{"compound": "the sublimation 2 MoSF4(s) → Mo2F8S2(g)", "system": "chain structure, space group Pca21, 24 formula units per primitive cell", "method": "rev-vdW-DF2", "remark": "this method missed its lab check on differences between like compounds; the volume may be wrong, to judge by measurements; this functional's sublimation energies depend on the pseudopotentials", "sublimation energy at 0 K without ZPE [kJ/mol]": 91.5, "Δ_subH at 298 K (approximated by static Δ_subE − 2RT) [kJ/mol]": 86.6}
{"compound": "solid Fe(C5H4F)2 (C5H4F has SMILES Fc1cc[cH-]c1)", "system": "molecular crystal, space group P21/c, 4 formula units per primitive cell", "method": "r2SCAN-D4//rev-vdW-DF2", "remark": "the same calculation in rev-vdW-DF2 missed its lab check on differences between like compounds", "sublimation energy at 0 K without ZPE [kJ/mol]": 83.6, "enthalpy of sublimation at 298 K [kJ/mol]": 77.7, "D4 dispersion contribution to the static sublimation energy [kJ/mol]": 47.4}
{"compound": "the sublimation 1/2 Ti2(C7H12N3)4(NtBu)2(s) → TiC18H33N7(g) (C7H12N3 has SMILES C1CN=C2[N-]CCCN2C1)", "system": "molecular crystal, space group Pbca, 4 formula units per primitive cell", "method": "rev-vdW-DF2", "remark": "this method missed its lab check on differences between like compounds; this functional's sublimation energies depend on the pseudopotentials", "sublimation energy at 0 K without ZPE [kJ/mol]": 203.4, "Δ_subH at 298 K (approximated by static Δ_subE − 2RT) [kJ/mol]": 198.4}
{"compound": "solid In(C9H15O2)3 (C9H15O2 has SMILES CCCCC(C(C)=O)=C(C)[O-])", "system": "molecular crystal, space group P-1, Z = 2 in the primitive cell, hypothetical structure based on the Co analogue", "method": "PBE0-D4//rev-vdW-DF2", "remark": "the same calculation in rev-vdW-DF2 missed its lab check on differences between like compounds", "sublimation energy at 0 K without ZPE [kJ/mol]": 165.3, "Δ_subH at 298 K (approximated by static Δ_subE − 2RT) [kJ/mol]": 160.3, "D4 dispersion contribution to the static sublimation energy [kJ/mol]": 175.7}
{"compound": "sublimation 1/2 In2(C2H6NO)2(Et)4(s) → InC6H16NO(g) (C2H6NO has SMILES NCC[O-])", "system": "molecular crystal, space group P21/c, Z = 2 in the primitive cell, hypothetical structure based on the Al analogue", "method": "r2SCAN-D4//rev-vdW-DF2", "remark": "the same calculation in rev-vdW-DF2 missed its lab check on differences between like compounds", "sublimation energy at 0 K without ZPE [kJ/mol]": 136.5, "enthalpy of sublimation at 298 K [kJ/mol]": 132.4}
{"compound": "solid Mo(C9H14N2)(CO)5 (C9H14N2 has SMILES C=CCN1[C-]=[N+](CC=C)CC1)", "system": "molecular crystal, space group P21/c, Z = 4 in the primitive cell, hypothetical structure based on the W analogue", "method": "r2SCAN-D4//rev-vdW-DF2", "remark": "the same calculation in rev-vdW-DF2 missed its lab check on differences between like compounds", "sublimation energy at 0 K without ZPE [kJ/mol]": 120.9, "enthalpy of sublimation at 298 K [kJ/mol]": 115.6, "D4 dispersion contribution to the static sublimation energy [kJ/mol]": 72.0}
{"compound": "solid Cr(C6H9)(C5H5)(CO)2 (C6H9 has SMILES C1=CCCC[CH-]1)", "system": "molecular crystal, space group P21/c, Z = 4 in the primitive cell", "method": "r2SCAN+rVV10//rev-vdW-DF2", "remark": "the same calculation in rev-vdW-DF2 missed its lab check on differences between like compounds", "sublimation energy at 0 K without ZPE [kJ/mol]": 110.2, "enthalpy of sublimation at 298 K [kJ/mol]": 104.9}
{"compound": "solid Gd(bipy)(hfac)3", "system": "disordered molecular solid treated as ordered, P-1 symmetry, primitive cell of 4 formula units, packing assumed from the corresponding terbium compound", "method": "r2SCAN-D4//rev-vdW-DF2", "remark": "the same calculation in rev-vdW-DF2 missed its lab check on differences between like compounds", "sublimation energy at 0 K without ZPE [kJ/mol]": 163.0, "Δ_subH at 298 K (approximated by static Δ_subE − 2RT) [kJ/mol]": 158.0, "D4 dispersion contribution to the static sublimation energy [kJ/mol]": 105.6}
{"compound": "solid W(C14H25N2)2O2 (C14H25N2 has SMILES CC(=NC1CCCCC1)[N-]C1CCCCC1)", "system": "molecular crystal, space group Pna21, 4 formula units per primitive cell, hypothetical packing copied from the Mo analogue", "method": "r2SCAN+rVV10//rev-vdW-DF2", "remark": "the same calculation in rev-vdW-DF2 missed its lab check on differences between like compounds", "sublimation energy at 0 K without ZPE [kJ/mol]": 192.5, "Δ_subH at 298 K (approximated by static Δ_subE − 2RT) [kJ/mol]": 187.6}
{"compound": "Mn(C9H9S)(CO)3(cr)", "system": "molecular crystal, space group P21/m, Z = 2 in the primitive cell", "method": "PBE0-D4//rev-vdW-DF2", "remark": "the same calculation in rev-vdW-DF2 missed its lab check on differences between like compounds", "sublimation energy at 0 K without ZPE [kJ/mol]": 98.6, "enthalpy of sublimation at 298 K [kJ/mol]": 93.3, "D4 dispersion contribution to the static sublimation energy [kJ/mol]": 104.6}
{"compound": "solid Hg(S2CNMe2)2", "system": "molecular crystal, space group C2/c, 2 formula units per primitive cell", "method": "r2SCAN+rVV10//rev-vdW-DF2", "remark": "the same calculation in rev-vdW-DF2 missed its lab check on differences between like compounds; the molecule's bonding changes as it leaves the crystal", "sublimation energy at 0 K without ZPE [kJ/mol]": 168.8, "enthalpy of sublimation at 298 K [kJ/mol]": 164.7}
{"compound": "solid Lu(phen)(acac)3", "system": "molecular crystal, space group P21/c, 4 formula units per primitive cell, hypothetical packing copied from the Er analogue", "method": "rev-vdW-DF2", "remark": "this method missed its lab check on differences between like compounds; this functional's sublimation energies depend on the pseudopotentials", "sublimation energy at 0 K without ZPE [kJ/mol]": 191.7, "Δ_subH at 298 K (approximated by static Δ_subE − 2RT) [kJ/mol]": 186.8, "intermolecular cohesive energy (molecules fixed in their crystal conformation) [kJ/mol]": 205.4, "ΔE_intra (crystal conformation → relaxed gas-phase conformation) [kJ/mol]": -13.7}
{"compound": "the sublimation 1/2 Mo2Cl10(s) → MoCl5(g)", "system": "molecular crystal, space group P21/c, 4 formula units per primitive cell", "method": "r2SCAN+rVV10//rev-vdW-DF2", "remark": "the same calculation in rev-vdW-DF2 missed its lab check on differences between like compounds; the crystal's electronic state is unsure", "sublimation energy at 0 K without ZPE [kJ/mol]": 96.6, "enthalpy of sublimation at 298 K [kJ/mol]": 91.9}
{"compound": "solid Pt(C8H11O2)2 (C8H11O2 has SMILES CC(=O)C1=C([O-])CCCC1)", "system": "molecular crystal, space group Pbca, 4 formula units per primitive cell, hypothetical packing copied from the Pd analogue", "method": "PBE0-D4//rev-vdW-DF2", "remark": "the same calculation in rev-vdW-DF2 missed its lab check on differences between like compounds", "sublimation energy at 0 K without ZPE [kJ/mol]": 152.8, "Δ_subH at 298 K (approximated by static Δ_subE − 2RT) [kJ/mol]": 147.9, "D4 dispersion contribution to the static sublimation energy [kJ/mol]": 158.5}
{"compound": "solid Ga(C9H15N2)2(Me) (C9H15N2 has SMILES CC(C)(C)NCc1ccc[n-]1)", "system": "molecular crystal, space group P21/c, Z = 8 in the primitive cell, hypothetical structure based on the Al analogue", "method": "r2SCAN+rVV10//rev-vdW-DF2", "remark": "the same calculation in rev-vdW-DF2 missed its lab check on differences between like compounds", "sublimation energy at 0 K without ZPE [kJ/mol]": 141.6, "Δ_subH at 298 K (approximated by static Δ_subE − 2RT) [kJ/mol]": 136.6}
{"compound": "Fe(C6H4NS)(C5H5)(cr)", "system": "molecular crystal, orthorhombic, sp. gr. Pnma, 4 f.u. per unit cell", "method": "r2SCAN-D4//rev-vdW-DF2", "remark": "the same calculation in rev-vdW-DF2 missed its lab check on differences between like compounds", "sublimation energy at 0 K without ZPE [kJ/mol]": 99.6, "enthalpy of sublimation at 298 K [kJ/mol]": 94.1, "D4 dispersion contribution to the static sublimation energy [kJ/mol]": 55.5}